First-principles data

the reaction Cu(dmap)* + H* → Cu* + Hdmap* on Al/Cu-terminated θ-CuAl2(101), Hdmap: 1-dimethylamino-2-propanol, dmap: 1-dimethylamino-2-propoxide | optB88-vdW//rev-vdW-DF2 (remark: this method puts whole depositions too far uphill) | reaction energy for separately adsorbed reactants and products 0.82 eV
reaction H2* + Cl* → HCl* + H* on Si-terminated PtSi(011) (axes b < a < c) precovered with 6.3 Cl per nm², in-plane cell area 1.58 nm² | rev-vdW-DF2 (remark: not checked against measurements; the layer rearranges into a higher form than its reference, and a lower one may exist; the surface itself rearranges) | reaction energy for separately adsorbed reactants and products 0.03 eV
bare monoclinic ZrO2(001), etch step *OH + *OH → *O + H2O(g) (H2O forming from OH and a neighbouring OH; once the site has reacted with 2 HF), 1.07 nm² cell | HSE06-D3(BJ)//r²SCAN+rVV10 (remark: not checked against measurements; other bonds change too; the initial surface may have a lower form; the surface is metastable, as it has a lower form) | reaction energy (to the separated products, at the best site found) 1.98 eV
CCHCHCHC(ads) → CHCHC(ads) + CHC(ads) on Al-terminated ZrAl3-type ZrAl$_{3}$(110) | optB88-vdW//rev-vdW-DF2 (remark: not checked against measurements) | reaction energy for separately adsorbed reactants and products 0.36 eV
hydroxylated α-quartz SiO$_{2}$(0001) (9.7 geminal silanols/nm²), etch step (*O)SiF3 + H(g) → *OH + SiF3(g) (H• breaking the last Si-O back bond, from the O side; once the site has reacted with 1 HF), simulation cell of 1.44 nm² | HSE06-D3(BJ)//r²SCAN+rVV10 (remark: not checked against measurements) | reaction energy from separated reactants to separated products 0.71 eV
surface reaction HfNI$_{2}$_ads → HfNI_ads + I_ads on HfN(100), Hf/N termination | RPBE//rev-vdW-DF2 (remark: this method puts whole depositions too far uphill) | reaction energy for separately adsorbed reactants and products 0.19 eV
the reaction CHCHCHCC* → CCHCHCC* + H* on Ir(100) | optB88-vdW//rev-vdW-DF2 (remark: not checked against measurements) | reaction energy for separately adsorbed reactants and products 0.26 eV
O$_{2}$ dissociation (O$_{2}$* → 2 O*) on Rh(111) with 9.9 preadsorbed CO per nm², in-plane cell area 1.01 nm² | optB88-vdW//rev-vdW-DF2 (remark: not checked against measurements) | reaction energy for separately adsorbed reactants and products -2.30 eV
(100) LiF, ligand transfer F* + Hhfac → hfac* + HF, which hands hfac to a top Li atom (originally bonded to 5 F), surface area of 1.18 nm² per cell | ωB97M-V//r²SCAN+rVV10 (remark: not checked against measurements; the product has a lower form) | reaction energy from the separated reactants to the separated products 1.11 eV
elementary step SiCl$_{2}$CH$_{2}$CHCH$_{2}$* → CH$_{2}$CHCH$_{2}$* + SiCl$_{2}$* over (Ni,Si)-terminated NiSi(010) indexed with b < a < c | optB88-vdW//rev-vdW-DF2 (remark: not checked against measurements) | reaction energy for separately adsorbed reactants and products 0.21 eV
surface reaction HCOOH* → CHOH* + O* over Ru(10$\bar{1}$5) at a chd coverage of 1.2 per nm², 1.69 nm² cell, chd: 1,3-cyclohexadiene | optB88-vdW//rev-vdW-DF2 (remark: not checked against measurements) | reaction energy for separately adsorbed reactants and products -0.87 eV
the reaction CoH(PF3)* → Co(PF3)* + H* on Co/Si-terminated CoSi2(110) | optB88-vdW//rev-vdW-DF2 (remark: this method puts whole depositions too far uphill) | reaction energy for separately adsorbed reactants and products -0.69 eV
the reaction SiHF* → SiF* + H* on Si-terminated ZrSi2(021) (axes c < a < b) | RPBE//rev-vdW-DF2 (remark: not checked against measurements) | reaction energy for separately adsorbed reactants and products -0.57 eV
the reaction Al(acac)(CH3)* → Al(acac)* + CH3* on Al-terminated Ni2Al3(10-11), acac: acetylacetonate | RPBE//rev-vdW-DF2 (remark: this method puts whole depositions too far uphill) | reaction energy for separately adsorbed reactants and products 0.49 eV
the reaction CH3OH* → CH2OH* + H* on Mo(321) precovered with 3.6 N(CH3)2 per nm², 1.11 nm² cell | rev-vdW-DF2 (remark: not checked against measurements) | reaction energy for separately adsorbed reactants and products -0.23 eV
bare Co(0001), reaction WF6 → WF5* + F* (dissociative adsorption), 0.84 nm² cell | RPBE//r²SCAN+rVV10 (remark: not checked against measurements) | ΔE$_{rxn}$ from the separated reactants to the product 1.28 eV | energy of the product at the best site found, relative to the separated reactants 1.15 eV
a-Si$_{3}$N$_{4}$ surface model with 4.3 NH$_{2}$ sites and 4.3 NH sites per nm², etch step (*N)2(*NH)Si(NH2) + HF(g) + NH3(g) → (*N)(*NH)SiF(NH2) + *NH + NH3(g) (HF breaking the Si-N back bond (to *N), with NH3 as the proton's relay), Si site, reactant r(Si-N) = 1.71, 1.71, 1.81, 1.85 Å, rupture of the 1.81 Å bond, A$_{cell}$ = 1.16 nm² | r²SCAN+rVV10 (remark: not checked against measurements; one patch of a glass that a learned potential made; one site of one small amorphous model; the surface is metastable, as it has a lower form) | reaction energy E$_{rxn}$ (separated reactants to separated products, best of the sites sampled) -2.32 eV
fluorinated m-HfO$_{2}$($\bar{1}$11), F areal density 18.3 × 10¹⁴ cm⁻², ligand transfer F* + AlCl(CH3)2 → CH3* + AlFCl(CH3), which hands CH3 to a top Hf atom (originally bonded to 5 F and 3 O), surface area of 1.31 nm² per cell | r²SCAN+rVV10 (remark: not checked against measurements; other bonds change too; the starting site has a lower form; the surface is metastable, as it has a lower form) | ΔE (most strongly bound state found → separated products) 1.97 eV
Si(110), with one H on each top Si atom, etch step (*Si)SiCl3 → *SiCl + SiCl2(g) (SiCl2 leaving; once the site has reacted with 2 HCl), 1.25 nm² cell | rev-vdW-DF2//r²SCAN+rVV10 (remark: not checked against measurements; may include the relief of strain in an etched pit; other bonds change too) | energy change to the adsorbed products prior to desorption -0.85 eV
reaction TiCpCl3* + H* → TiCl3* + CpH* on Si/Ti-terminated Ti5Si3(0001) | optB88-vdW//rev-vdW-DF2 (remark: this method puts whole depositions too far uphill; the program warned about an electronic state) | reaction energy for separately adsorbed reactants and products -0.27 eV
reaction Al(N(CH3)2)I2* → AlI2* + N(CH3)2* on Al/Cu-terminated η2-CuAl(001) (axes b < c < a) | r²SCAN+rVV10//rev-vdW-DF2 (remark: this method puts whole depositions too far uphill) | reaction energy for separately adsorbed reactants and products 0.64 eV
reaction (EtCp)* → cyclo[C(CHCH3)CHCHCHCH]* + H* on Al-terminated NiAl(100) | rev-vdW-DF2 (remark: not checked against measurements) | reaction energy for separately adsorbed reactants and products -0.29 eV
the reaction TiCpCl* → Ti(Cp)* + Cl* on Si/Ti-terminated C54-TiSi2(131) (axes a < b < c) | RPBE//rev-vdW-DF2 (remark: this method puts whole depositions too far uphill) | reaction energy for separately adsorbed reactants and products 0.64 eV
dissociation of adsorbed MoBr into adsorbed Mo and Br on Si-terminated Mo$_{3}$Si(110) precovered with 14.8 Si per nm², in-plane cell area 1.35 nm² | r²SCAN+rVV10//rev-vdW-DF2 (remark: this method puts whole depositions too far uphill; the surface itself rearranges; the layer has a lower arrangement that the search missed) | reaction energy for separately adsorbed reactants and products 0.92 eV